Calculated properties

## Ti on In's site near the interface of amorphous HfO2 on amorphous In2O3, 3.0 Å into the amorphous In2O3 from interface 1
r2SCAN results
remark: one site in one model; a metastable level in HSE06; the glass itself may hold the carrier
(+2/+1) charge transition level above the VBM of amorphous In2O3: 0.23 eV